Simulation summary

We ran HSE06 hybrid DFT on F on O's site in amorphous In-Zn oxide (In:Zn = 1:2) (remark: a learned potential made the glass; not checked against measurements) and found that its standard deviation over sites of the reaction energy of filling the O vacancy (from ½F2, charge +2 when empty and +1 when filled, Fermi level at the conduction band minimum) is 0.81 eV. We ran HSE06 hybrid DFT on F on O's site in amorphous In-Ga oxide (In:Ga = 1:5) (remark: a learned potential made the glass; not checked against measurements) and found that its standard deviation over sites of the reaction energy of filling the O vacancy (from ½F2, charge +2 when empty and +1 when filled, Fermi level at the conduction band minimum) is 0.77 eV.